Computed values

PET-OMat-S (machine-learned potential) run on Mo5Ni2 in C2/m finished: lowest zone-center optical phonon frequency (negative if imaginary) = -60.49 cm^-1
r2SCAN meta-GGA run on GaBAs2 in Cm finished: theoretical density = 5.301 g/cc, mean NN distance = 2.191 angstrom, a-axis lattice constant = 12.84 angstrom, unit-cell edge length b = 7.442 angstrom, lattice parameter c = 6.393 angstrom, ∠(a, c) of the conventional cell = 109.0 °
BEEF-vdW run on hexagonal ScTiNi in P6̄2m, no. 189 (remark: doubtful: it includes the strain energy of another functional's geometry) finished: E_form = -0.31 eV per atom
DFT-LDA run on cubic ordered Ta₀.₂₅Nb₀.₇₅C in Pm3̄m, no. 221 finished: electronic DOS in a window of about ±0.2 eV centered on the Fermi energy = 0.338 states/eV per atom